DFT results

formula; space group; functional; mean Bader charge (Mg) [e]; mean Bader charge (Ti) [e]; mean Bader charge (O) [e]
monoclinic MgTi5O10; P21/m, no. 11; r²SCAN+U; 1.77; 2.26; -1.31